zinc-blende GaAs, P_As defect, electrically neutral, 1x10^20 defects/cc by HSE06 (partly with r²SCAN force constants) + T-matrix and Boltzmann transport (remark: the same calculation in r2SCAN missed its lab check) -> lattice thermal conductivity κL at 300 K for a boundary mean free path of 20 nm 6.90 W/m-K, lattice thermal conductivity κL at 300 K for a boundary mean free path of 100 nm 15.3 W/m-K, lattice thermal conductivity κL at 300 K for a boundary mean free path of 1000 nm 28.9 W/m-K
zinc-blende BP (F4̄3m), Y_B defect, 1 x 10^20 uncharged defects per cm³, yttrium relaxed away from the ideal site by HSE06 (partly with r²SCAN force constants) + T-matrix and Boltzmann transport (remark: the same calculation in r2SCAN missed its lab check; may not be converged in the phonon mesh; from a small supercell, whose images affect the defect strongly) -> lattice thermal conductivity κL at 300 K for a boundary mean free path of 20 nm 24.4 W/m-K, lattice thermal conductivity κL at 300 K for a boundary mean free path of 100 nm 47.8 W/m-K, lattice thermal conductivity κL at 300 K for a boundary mean free path of 1000 nm 69.6 W/m-K
3C-SiC, Oᵢ defect, electrically neutral, 1x10^20 defects/cc by r²SCAN + T-matrix and Boltzmann transport (remark: this method missed its lab check; rough, as an atom is too loosely held to be harmonic) -> κL (300 K, massless defect, IFC perturbation only) 182 W/m-K
cubic AlAs, S_As defect, q = +1, without phonon-carrier scattering by HSE06 (partly with r²SCAN force constants) + T-matrix and Boltzmann transport (remark: the same calculation in r2SCAN missed its lab check on dopants that give free carriers; the defect's scattering is probably a little low) -> lattice heat conductivity for 1 × 10¹⁷ defects per cubic centimetre at 300 K 100 W/m-K, kL (300 K, defect conc. 1e18 cm⁻³) 99.0 W/m-K, kL (300 K, defect conc. 1e19 cm⁻³) 91.2 W/m-K, lattice heat conductivity for 1 × 10²⁰ defects per cubic centimetre at 300 K 61.8 W/m-K, phonon thermal conductivity at 300 K and a defect density of 1 × 10²¹ cm⁻³ 26.9 W/m-K
bixbyite In₂O₃, As_In defect, In site with S₆ symmetry, charge state +2, free-carrier scattering neglected, defect concentration 1 × 10²⁰ cm⁻³ by r²SCAN + T-matrix and Boltzmann transport (remark: this method missed its lab check on dopants that give free carriers; the defect's scattering is probably a little low) -> lattice thermal conductivity κL at 300 K for a boundary mean free path of 20 nm 3.52 W/m-K, lattice thermal conductivity κL at 300 K for a boundary mean free path of 100 nm 5.85 W/m-K, lattice thermal conductivity κL at 300 K for a boundary mean free path of 1000 nm 9.87 W/m-K
monoclinic HfO₂, Ta_Hf defect, q = +1, without phonon-carrier scattering, orientational average by r²SCAN + T-matrix and Boltzmann transport (remark: this method missed its lab check on dopants that give free carriers; the defect's scattering is probably a little low; the change in the bonds probably reaches beyond the atoms calculated; the host's anharmonic force constants fit less well than usual) -> lattice heat conductivity for 1 × 10¹⁷ defects per cubic centimetre at 300 K 13.0 W/m-K, kL (300 K, defect conc. 1e18 cm⁻³) 13.0 W/m-K, kL (300 K, defect conc. 1e19 cm⁻³) 13.0 W/m-K, lattice heat conductivity for 1 × 10²⁰ defects per cubic centimetre at 300 K 12.8 W/m-K, phonon thermal conductivity at 300 K and a defect density of 1 × 10²¹ cm⁻³ 11.1 W/m-K
wurtzite AlN (P63mc), Ti on Al's site, charge +1, no free-carrier scattering, 1e20 defects/cm³ by PBEsol (partly with r²SCAN force constants) + T-matrix and Boltzmann transport (remark: the same calculation in r2SCAN missed its lab check on dopants that give free carriers; the defect's scattering is probably a little low) -> phonon thermal conductivity normal to the c-axis at 300 K 216 W/m-K, lattice thermal conductivity along the c axis at 300 K 198 W/m-K
cubic BAs (F-43m), Ti on B's site, neutral, 1 unpaired electron, Ti relaxed off the site, like an interstitial beside a vacancy by PBEsol (partly with r²SCAN force constants) + T-matrix and Boltzmann transport (remark: the same calculation in r2SCAN missed its lab check; leaves out scattering by the defect's spin or reorientation; rough, as it's largely extrapolated to long waves; rough, as its electronic state depends on the k-points; sensitive to a small gap between the defect's levels) -> phonon thermal conductivity at 300 K and a defect density of 1 × 10²¹ cm⁻³ 27.1 W/m-K
hexagonal GaN, Sb_Ga defect, defect charge q = 0, orientation-averaged by HSE06 (partly with r²SCAN force constants) + T-matrix and Boltzmann transport (remark: the same calculation in r2SCAN missed its lab check) -> lattice heat conductivity for 1 × 10¹⁷ defects per cubic centimetre at 300 K 237 W/m-K, kL (300 K, defect conc. 1e18 cm⁻³) 229 W/m-K, kL (300 K, defect conc. 1e19 cm⁻³) 185 W/m-K, lattice heat conductivity for 1 × 10²⁰ defects per cubic centimetre at 300 K 91.8 W/m-K, phonon thermal conductivity at 300 K and a defect density of 1 × 10²¹ cm⁻³ 32.5 W/m-K
MgO (Fm3̄m), Cl_O defect, defect charge +1, concentration 1e20 cm⁻³, carrier-phonon scattering not included by r²SCAN + T-matrix and Boltzmann transport (remark: this method missed its lab check on dopants that give free carriers) -> lattice thermal conductivity at 300 K with defect scattering from the mass difference only 50.4 W/m-K
corundum (Al₂O₃), Ga_Al defect, charge state 0, defect concentration 1×10²⁰ cm⁻³, orientational average by HSE06 (partly with r²SCAN force constants) + T-matrix and Boltzmann transport (remark: the same calculation in r2SCAN missed its lab check) -> lattice thermal conductivity at 300 K with defect scattering from the mass difference only 32.7 W/m-K, lattice thermal conductivity κL at 300 K including only the force-constant perturbation of the defect 36.9 W/m-K
C (Fd-3m), Mg on C's site, charge +1, 3 unpaired electrons, no free-carrier scattering, 1e20 defects/cm³ by r²SCAN + T-matrix and Boltzmann transport (remark: this method missed its lab check on dopants that give free carriers; leaves out scattering by the defect's spin or reorientation) -> lattice thermal conductivity κL at 300 K for a boundary mean free path of 20 nm 62.5 W/m-K, lattice thermal conductivity κL at 300 K for a boundary mean free path of 100 nm 171 W/m-K, lattice thermal conductivity κL at 300 K for a boundary mean free path of 1000 nm 341 W/m-K